First-principles data

With r2SCAN, we obtain for layered hexagonal (held flat) Al0.75Sc0.25N with La on 4.17% of the cation sites (stress-free, one quasi-random Al34Sc12La2N48 cell) (remark: not checked against measurements) a ΔE vs. wurtzite (B4) of 183.6 meV per formula unit.
Calculations on cubic rocksalt (B1) Al0.75Sc0.25N with 4.17% yttrium substitution on the cation sublattice (fully relaxed, single Al34Sc12Y2N48 SQS) with PBEsol (remark: the same calculation in r2SCAN+rVV10 missed its lab check) yield a ΔE vs. wurtzite (B4) of 106.7 meV per formula unit.
With r2SCAN+rVV10, we obtain for cubic rocksalt (B1) AlN with 16.7% boron substitution on the cation sublattice (fully relaxed, single Al40B8N48 SQS) (remark: this method missed its lab check) a ΔE vs. wurtzite (B4) of 401.3 meV per formula unit.
Calculations on layered hexagonal (held flat) Al0.67Sc0.33N with Ca on 2.08% of the cation sites and Hf on 2.08% of the cation sites (stress-free, one quasi-random Al30Sc16HfCaN48 cell) with r2SCAN (remark: not checked against measurements) yield a ΔE vs. wurtzite (B4) of 80.0 meV per formula unit.
With r2SCAN+rVV10, we obtain for cubic rocksalt (B1) AlN with magnesium and silicon substituting 8.33% and 8.33% of the cations, respectively (fully relaxed, single Al40Mg4Si4N48 SQS) (remark: this method missed its lab check) a ΔE vs. wurtzite (B4) of 292.3 meV per formula unit.
With PBEsol, we obtain for rock salt GaN with Ca on 8.33% of the cation sites and Ta on 4.17% of the cation sites (stress-free, one quasi-random Ga42Ca4Ta2N48 cell) (remark: the same calculation in r2SCAN+rVV10 missed its lab check) a ΔE vs. wurtzite (B4) of 643.7 meV per formula unit.
Calculations on ZB Al0.75Sc0.25N:Be (Be on 18.8% of cation sites, compensating V_N on 6.25% of N sites) (fully relaxed, single Al27Sc12Be9N45 SQS) with HSE06 on r2SCAN+rVV10 geometries (remark: not checked against measurements) yield a ΔE vs. wurtzite (B4) of 95.1 meV per formula unit.
With HSE06 on r2SCAN+rVV10 geometries, we obtain for zinc blende AlN co-doped with 16.7% Mg and 16.7% Si on the cation sites (fully relaxed, single Al32Mg8Si8N48 SQS) (remark: not checked against measurements) a ΔE vs. wurtzite (B4) of 28.5 meV per formula unit.